First-principles data

[MACE-MPA-0 (machine-learned potential)] Ni2Fe2Mn in P4/mmm (remark: doubtful: it relaxed to a cell whose proportions differ from the given one's by over 8%; without LO-TO splitting): top optical phonon = 258 cm-1
[r²SCAN] ZnCd3STe3 in R3m, neutral Cd on the Zn site, 32-atom host supercell, chemical potentials taken from the elemental phases: defect formation energy = 0.00 eV
[PBEsol] Rh3V2(001) slab in Immm, 20.6 Å thick film: density of states within about 0.2 eV of the Fermi level = 1.106 states/eV per atom
[HSE06] Cu5Rh(010) slab in C2/m, 7.3 Å thick film: density of states within about 0.2 eV of the Fermi level = 0.257 states/eV per atom
[LDA] ZrSn2S3Se3 in P3m1, P substituting for S (site 3 of 3), 1 in 12 (remark: doubtful: it includes the strain energy of another functional's geometry): substitution energy = 1.99 eV
[r²SCAN+D3(BJ)] ZrHf2S2Se4 in C2/m, two-dimensional crystal, 1 layer thick: ionization energy = 6.09 eV
[HSE06] chalcopyrite GaAgS2 in I-42d, Bi replacing Ag, site fraction 1/8: lattice constant a = 5.860 Å, lattice constant c = 10.38 Å, change in volume per atom = 2.287 %
[TASK] PbSe2 in I4/mcm, (100) surface, 12.8 Å film: ionization energy = 4.85 eV
[rVV10] WReS3Se in Cm: calculated band gap = 0.00 eV
[r²SCAN] Cs3GeF7 in P4/mbm, neutral Cs interstitial, 44-atom cell: net spin moment of the cell = 1 μB, largest spin moment on one atom = 0.213 μB
[vdW-DF2] Hg2CdSe2Te(100) slab in Cmc2_1, 19.8 Å thick film (remark: doubtful: it includes the strain energy of another functional's geometry): surface energy = 0.21 J/m2
[HSE06] Cu5Pt2Rh in I4/mmm: density of states within about 0.4 eV of the Fermi level = 0.559 states/eV per atom
[SOGGA] Cs4HBr3 in Cmmm, neutral H interstitial, simulation box of 32 atoms: net spin moment of the cell = 0.999 μB, largest spin moment on one atom = 0.011 μB
[HSE06] In5PAsSb3 in Imm2, neutral In vacancy (site 4 of 5), 30-atom cell: calculated gap between filled and empty levels = 0.000 eV
[HSE06] GaCuMn in P-6m2 (remark: doubtful: it includes the strain energy of another functional's geometry): energy of formation = -0.07 eV/atom
[BEEF-vdW] Ca2PdAu in Fm-3m, (110) surface, 12.5 Å film: calculated band gap = 0.00 eV
[GW (G0W0 from r²SCAN)] SbS2 in C2/m, Bi replacing Sb (site 2 of 2), site fraction 1/12: calculated widest gap near the Fermi level = 1.622 eV, calculated gap between filled and empty levels = 1.622 eV
[r²SCAN+rVV10] PbBrI(100) slab in Pnma, 8.7 Å thick film (remark: doubtful: it includes the strain energy of another functional's geometry): surface energy = 0.21 J/m2
[r²SCAN] TlRuF6 in R-3, Co replacing Ru, site fraction 1/4: lattice constant a = 5.448 Å, lattice constant c = 15.25 Å, mean distance from the doped site to its 6 nearest neighbours = 1.766 Å, change in volume per atom = -4.168 %
[HSE06] CoRhLa6 in R-3: density of states within about 0.2 eV of the Fermi level = 0.822 states/eV per atom
[EAM (force field)] Au5Ta in P-62m: bulk modulus = 150 GPa
[r²SCAN] YSi2 in P6/mmm, As substituting for Si, 12.5% As: lattice constant a = 4.064 Å, lattice constant c = 3.965 Å, mean distance from the doped site to its 3 nearest neighbours = 2.513 Å, change in volume per atom = 2.687 %
[LDA] Al5Cu in P-3m1, Pb replacing Al (site 3 of 3), site fraction 1/20: density of states within about 0.4 eV of the Fermi level = 0.391 states/eV per atom
[HISS] K4HClBr2 in P2/m, O substituting for Cl, 1 in 4 (remark: doubtful: differences from other cells or methods may come from unequal k-meshes, smearings or other settings): largest spin moment on one atom = 0.968 μB